1. α-cristobalite SiO2(101) surface with 4.9 single silanol groups per nm², band of the Si-O stretch of O bonded to Al and Si (mixed with the Al-O stretch of O bonded to Al and Si; one mode per cell) at the reacting site after the step O-SiMe3* + AlCl3 → O-AlCl2* + SiMe3Cl (earlier: SiMe3(NMe2) binds at O-H and loses NMe2 as HNMe2), simulation cell of 1.6 nm²: r2SCAN+rVV10 (remark: not checked against measurements; the product may have lower forms) out-of-plane IR intensity per cell 220 km/mol